When a neutral Mn-on-Ag antisite (4-fold site) in Ag2MnCl5 in P1 (32-atom cell, from the pure elements) is calculated with r2SCAN (remark: doubtful: it includes the strain energy of another functional's geometry), the ΔEf is -2.72 eV.
When a neutral Pd-on-Cu antisite (site 1 of 2) in Pd3Cu3Sn2 in Pmm2 (32-atom cell, from the pure elements) is calculated with HSE06 (remark: doubtful: it includes the strain energy of another functional's geometry), the ΔEf is -0.79 eV.
We ran PBEsol on neutral rhodium on the nickel site (Rh_Ni) in Co4Ir2NiRh in #123 (supercell size: 32 atoms, reference: pure elements) and found that its ΔEf is -0.09 eV.
When a neutral vacancy on the cobalt sublattice (V_Co) in CoNi4 in #166 (35-atom host supercell, Co-rich regime) is calculated with PBEsol, the ΔEf is 1.86 eV.
When neutral lithium at an interstitial site (Li_i) in Al6As3PSb2 in #6 (supercell size: 24 atoms, reference: pure elements) is calculated with LAK (remark: doubtful: it includes the strain energy of another functional's geometry), the ΔEf is 0.86 eV.
We ran r2SCAN on a neutral vacancy on the tantalum sublattice (V_Ta) in PtTa in #129 (32-atom host supercell, Pt-rich regime) and found that its ΔEf is 2.34 eV.
We ran PET-OMat-S+D3(BJ) (machine-learned potential) on a neutral vacancy on the phosphorus sublattice (V_P) (site 1 of 4) in ordered AlP0.75As0.25 in #38 (supercell size: 32 atoms, reference: pure elements) and found that its ΔEf is 3.95 eV.
We ran r2SCAN on a neutral Na vacancy in NaHgF3 in R3c (40-atom cell, from the pure elements) and found that its ΔEf is 6.07 eV.
We ran GAM on neutral indium on the arsenic site (In_As) (next to 4 Ga and 2 In) in As2Ga3In4Sb5 in #1 (supercell size: 28 atoms, reference: pure elements) (remark: doubtful: it includes the strain energy of another functional's geometry) and found that its ΔEf is 0.49 eV.
When neutral gallium on the arsenic site (Ga_As) (site 1 of 3) in AlAs3Ga7N5 in #8 (supercell size: 32 atoms, reference: pure elements) is calculated with r2SCAN, the ΔEf is 1.29 eV.
When a neutral vacancy on the scandium sublattice (V_Sc) (12-fold site) in CuSc4Zr in #123 (supercell size: 24 atoms, reference: pure elements) is calculated with r2SCAN, the ΔEf is 2.18 eV.
We ran optB88-vdW on a neutral vacancy on the barium sublattice (V_Ba) in Ba2LiO6Pt in #225 (supercell size: 40 atoms, reference: pure elements) (remark: doubtful: it includes the strain energy of another functional's geometry) and found that its ΔEf is 9.59 eV.
We ran r2SCAN on neutral hydrogen at an interstitial site (H_i) in TaTiW2 in #99 (supercell size: 32 atoms, reference: pure elements) and found that its ΔEf is -0.66 eV.
We ran SevenNet-l3i5 (machine-learned potential) on neutral interstitial palladium (Pd_i) in ClF3PdRb2 in #38 (supercell size: 28 atoms, reference: pure elements) and found that its ΔEf is 1.35 eV.
We ran r2SCAN+D3(BJ)-ATM on a neutral Si vacancy in CaNbSi2O7 in C2 (33-atom cell, from the pure elements) (remark: doubtful: it includes the strain energy of another functional's geometry) and found that its ΔEf is 4.23 eV.
When a neutral vacancy on the tungsten sublattice (V_W) (14-fold site) in CrMoW in #156 (supercell size: 36 atoms, reference: pure elements) is calculated with PBEsol, the ΔEf is 3.64 eV.
We ran PET-OMAD-S (machine-learned potential) on a neutral vacancy on the zinc sublattice (V_Zn) in BaPtZn in #194 (supercell size: 24 atoms, reference: pure elements) and found that its ΔEf is 1.13 eV.
We ran r2SCAN+D3(BJ) on a neutral vacancy on the selenium sublattice (V_Se) in AgSScSe2Sr in #63 (supercell size: 36 atoms, reference: pure elements) and found that its ΔEf is 2.93 eV.
When neutral aluminum on the yttrium site (Al_Y) in AlGa2N4Y in #25 (supercell size: 32 atoms, reference: pure elements) is calculated with r2SCAN+D3(BJ)-ATM, the ΔEf is 0.03 eV.
We ran HSE06 on neutral fluorine at an interstitial site (F_i) in HIOPb in #12 (supercell size: 32 atoms, reference: pure elements) (remark: doubtful: it includes the strain energy of another functional's geometry) and found that its ΔEf is -0.79 eV.
We ran PET-OMat-S (machine-learned potential) on a neutral vacancy on the arsenic sublattice (V_As) in AsCaN in #11 (supercell size: 48 atoms, reference: pure elements) and found that its ΔEf is 2.62 eV.
When a neutral Li interstitial in CoBiAsO5 in P-1 (32-atom cell, from the pure elements) is calculated with mBEEF (remark: doubtful: it includes the strain energy of another functional's geometry), the ΔEf is -0.79 eV.
When a neutral H interstitial in SrMg2Pd in Cmcm (32-atom cell, from the pure elements) is calculated with PBEsol, the ΔEf is -0.39 eV.
We ran LDA on a neutral vacancy on the cadmium sublattice (V_Cd) (site 6 of 6) in Cd6HgS5Se2 in #160 (supercell size: 42 atoms, reference: pure elements) (remark: doubtful: it includes the strain energy of another functional's geometry) and found that its ΔEf is 4.09 eV.